## perovskite (SrTiO₃)_4 cell with 1 O missing and Na occupying 2 of the Sr positions, lowest in energy of the arrangements tried, relaxed to σij = 0, Cm space group
r²SCAN+rVV10 results
remark: not checked against measurements
mean bond distance around Na: 2.492 Å
shortest Na bond length: 2.331 Å
ECoN(Na): 6.3
maximum Na displacement from the ideal position: 0.16 Å
mean bond distance around Sr: 2.600 Å
shortest Sr bond length: 2.504 Å